{"compound": "MoNbSr2O6", "space_group": "P21/c", "method": "r2SCAN+U", "V/N [Å³ per atom]": 13.1}
{"compound": "HfP2O6Cl2", "space_group": "P-3m1", "method": "r2SCAN+rVV10", "V/N [Å³ per atom]": 15.7}
{"compound": "K4OBrCl", "space_group": "Cmcm", "method": "r2SCAN+rVV10", "V/N [Å³ per atom]": 29.4}
{"compound": "Ca3Ag3Zn8", "space_group": "Immm", "method": "r2SCAN meta-GGA", "V/N [Å³ per atom]": 18.9}